DFT results

Crystal; Symmetry; System; Method; Remark; Result
α-quartz SiO2; P3221; Hf on Si's site next to N on O's site, in its lowest form at each charge; HSE06; "the supercell may bias an open shell's anisotropy; depends on the cell's size; not checked against measurements"; "ΔEf (q = +2, EF = E_VBM) at a hydrostatic volume change ΔV/V0 = -1.5% -16 meV; ΔEf (q = +2, EF = E_VBM) at a hydrostatic volume change ΔV/V0 = +1.5% 34 meV; change in defect formation energy at -2% biaxial strain in the (001) plane for charge state +2, with the Fermi level at the VBM 84 meV; change in defect formation energy at +2% biaxial strain in the (001) plane for charge state +2, with the Fermi level at the VBM 19 meV; formation energy at -1% strain under [100] uniaxial stress relative to the unstrained crystal, charge state +2, energetically most favourable orientation, Fermi level at the valence band maximum -76 meV; formation energy at +1% strain under [100] uniaxial stress relative to the unstrained crystal, charge state +2, energetically most favourable orientation, Fermi level at the valence band maximum -68 meV"
cubic In2O3; -; nitrogen replacing oxygen paired with magnesium replacing indium (NO–MgIn), charge +2, C1 symmetry, local vibrational mode: the highest of 2, mainly a stretch of O-N; HSE06 at r2SCAN's lattice; its lab check passed, but had no case like this; mode frequency (harmonic) 1515 1/cm
Ga-on-Si substitutional defect near the amorphous SiO2/amorphous InGaZnO4 heterointerface; -; at a depth of 5.7 Å in amorphous SiO2 from interface 2, 4-fold coordinated by O; HSE06; "one site in one model; involves a charge at which the stack's own anions bond to each other; this method missed its lab check"; U_eff (q = 0) -0.54 eV
CH2NCH(ads) → CHNCH(ads) + H(ads) on the Pt(111) surface; -; -; harmonic transition-state theory on r2SCAN+rVV10//rev-vdW-DF2; the same calculation in rev-vdW-DF2 missed its lab check on barriers; "log10(k1/s⁻¹), forward step, T = 200 °C 6.2; log10(k1/s⁻¹), forward step, T = 300 °C 7.4; log10(k1/s⁻¹), forward step, T = 400 °C 8.3; log10 of the reverse reaction rate per site in s⁻¹ at unit coverages and 300 °C 6.3"